Q: What does DD-RSH-CAM give for CdMg4O5 (I4/m) (keeping the Mg4ZnO5 lattice)?
A: The calculated minimum vertical band gap is 7.214 eV.

Task: estimate the r2SCAN+D3(BJ) result for Ba4RhAsBrCl (P2/m) (remark: without LO-TO splitting).
Answer: ω_max(Γ) 156 cm^-1

Q: What does PBEsol give for CdS2SeZn2 (I-4m2) (under an applied pressure of 2 GPa) (remark: without LO-TO splitting)?
A: The ω_max(Γ) is 318 cm^-1.

Q: What does PBEsol give for Ba3CoO6 (C2/m) (keeping the Ba3IrO6 lattice)?
A: The wavenumber of the lowest-lying optical phonon at the Brillouin zone centre (negative if imaginary) is 66.30 cm^-1.

Task: estimate the SOGGA result for CdHgMg2Te4 (Pm).
Answer: mean atomic volume 32.9 Å3/atom

Task: estimate the PBEsol result for As2Li4Sr (R-3m).
Answer: static dielectric constant ε0 16.8

Q: What does LDA give for PtS4Se2Sn2 (P3m1) (remark: doubtful: the gap is so narrow that the bands may be inverted)?
A: The hole conductivity effective mass (directional harmonic mean) is 1.157 m0.

Task: estimate the LAK result for HgMg3SeTe3 (R3m).
Answer: effective mass of electrons 0.17 m0

Task: estimate the rev-vdW-DF2 result for Hf4O (Pm-3m).
Answer: bulk modulus 148 GPa

Q: What does v2-sregTM give for Hf2Se3Te3Ti (P3m1) (uniaxial [11-20] strain of +4.5%)?
A: The calculated energy gap is 0.00 eV.

Task: estimate the PBEsol result for Hf3O8Zr (P-4m2) (-2.25% (100) biaxial strain, out-of-plane dimension fixed).
Answer: mean nearest-neighbour (NN) spacing 2.059 Å, minimum distance from Hf to its nearest neighbors 2.051 Å and maximum distance from Hf to its first-shell neighbors 2.071 Å

Q: What does r2SCAN+D3(BJ) give for titanium ditelluride (P6_3mc) ((0001) biaxial strain, ε = +1.5%)?
A: The DOS within ~0.2 eV of EF is 0.443 states/eV per atom, the strain energy per atom is 3.034 meV/atom and the average in-plane stress (tensile positive) is 1.151 GPa.